When Sr2CaBr6 in C2/m (-0.75% uniaxial strain along [001]) is calculated with HSE06+D3, the maximum first-shell bond length around calcium is 2.943 Å and the mean transverse strain ε_trans is 0.159 %.
We ran DFT (r2SCAN) on the Ca-Mg compound Ca₃Mg in Cmcm, No. 63 (-0.75% [001] uniaxial strain) and found that its maximum first-shell bond length around calcium is 4.374 Å and its mean transverse strain ε_trans is 0.296 %.
We ran hybrid DFT (HSE06) on BaCaTi₂O₆ (barium calcium titanium oxide) in Pmm2, No. 25 (under biaxial strain of -2.4% in the (100) plane) and found that its maximum first-shell bond length around calcium is 2.850 Å.
We ran hybrid DFT (HSE06) on Ca₂GeS₄ in P2₁/m, No. 11 (+2.4% [001] uniaxial strain) and found that its maximum first-shell bond length around calcium is 3.016 Å and its mean transverse strain ε_trans is -0.619 %.